First-principles data

## trigonal HfSnS4 (P3m1, No. 156), niobium incorporated on the hafnium sublattice (Nb_Hf) (site 1 of 2), site fraction 1/6
HSE06+D3(BJ) results
calculated widest gap near the Fermi level: 0.746 eV
calculated gap between filled and empty levels: 0.310 eV
net spin moment of the cell: 1 μB
largest spin moment on one atom: 0.681 μB

## monoclinic LiBaPO4 (Cc, No. 9), nitrogen incorporated on the oxygen sublattice (N_O) (site 2 of 4), site fraction 1/24
PBEsol results
calculated widest gap near the Fermi level: 3.609 eV
calculated gap between filled and empty levels: 0.431 eV

## tetragonal BaAg2SiSe4 (I-42m, No. 121), cadmium incorporated on the silver sublattice (Cd_Ag), 12.5% Cd-doped
HSE06 results
calculated widest gap near the Fermi level: 0.845 eV
calculated gap between filled and empty levels: 0.000 eV
experimental value: undoped BaAg2SiSe4 (tetragonal, I-42m): band gap = 1.83 eV

## pyrite-type GeN2, tellurium incorporated on the germanium sublattice (Te_Ge), site fraction 1/8
r2SCAN0 results
calculated widest gap near the Fermi level: 2.587 eV
calculated gap between filled and empty levels: 2.587 eV